Formula & Symmetry & Case & Theory & Remark & Result \\
\hline
L21 AlFe2V & - & (110) surface, film thickness 4.0 Å & DFT (PBEsol) & doubtful & density of states within about 0.2 eV of the Fermi level 1.466 states/eV per atom \\
Pt3Ge & C2/m & (010) surface, 3.9 Å film & DFT (PBEsol) & - & density of states within about 0.2 eV of the Fermi level 0.786 states/eV per atom \\
HfSTe & P3m1 & nanosheet, N = 2 layers & rev-vdW-DF2 & - & density of states within about 0.2 eV of the Fermi level 0.163 states/eV per atom \\
NaBi & P4/mmm & - & DFT (PBEsol) & - & density of states within about 0.2 eV of the Fermi level 0.378 states/eV per atom; mean Fermi velocity 10.21 10⁵ m/s \\
NiPtCoMn & Pmm2 & (110) surface, film thickness 6.4 Å & DFT (PBE) & - & density of states within about 0.2 eV of the Fermi level 1.044 states/eV per atom; spin polarisation near the Fermi level -53.70 %; largest spin moment on one atom 3.792 μB \\
Hf2ZrC3 & P-3m1 & (10-10) surface, 8.6 Å film & DFT (PBE) & - & density of states within about 0.2 eV of the Fermi level 0.645 states/eV per atom \\
hexagonal niobium disilicide & - & (0001) surface, film thickness 11.0 Å & DFT (PBE) & - & density of states within about 0.2 eV of the Fermi level 0.783 states/eV per atom \\
C54 TiGe2 & Fddd & (010) surface, 10.8 Å film & optB88-vdW & - & density of states within about 0.2 eV of the Fermi level 0.523 states/eV per atom \\
PtNiTe2 & R3m & (11-20) surface, 7.8 Å film & DFT (PBEsol) & - & density of states within about 0.2 eV of the Fermi level 0.653 states/eV per atom \\
Ga2Au & - & film with its surfaces parallel to the (111) planes, thickness ~14 Å, Sn replacing the outermost Ga atoms & DFT (PBE) & - & density of states within about 0.2 eV of the Fermi level 0.330 states/eV per atom \\
CrTi3ZrN5 & I4mm & - & DFT (PBEsol) & - & density of states within about 0.2 eV of the Fermi level 0.366 states/eV per atom; spin polarisation near the Fermi level -11.54 %; largest spin moment on one atom 1.992 μB \\
B2 CoTi & - & - & DFT (PBEsol) & - & density of states within about 0.2 eV of the Fermi level 1.455 states/eV per atom; mean Fermi velocity 2.993 10⁵ m/s; largest spin moment on one atom 0.001 μB \\